Simulation summary

[transition-state theory on optB88-vdW//r2SCAN+rVV10 (no better than guessing on published processes)] Si(110), with one H on each top Si atom versus amorphous SiO2 with 4.1 OH per nm², initial uptake of Si2H6 with no inhibitor, precursor at 10 Pa (remark: r2SCAN+rVV10 missed its lab check on sticking probabilities; first steps on ideal surfaces, not a film's selectivity; one patch of a glass that a learned potential made; the slab has a lower form; this approach missed its lab check on selectivity): log10 of the uptake rate on H-terminated Si(110) over that on SiO2 (400 °C) = -8.7, log10 of the uptake rate on H-terminated Si(110) over that on SiO2 (500 °C) = -7.4, log10 of the uptake rate on H-terminated Si(110) over that on SiO2 (600 °C) = -6.4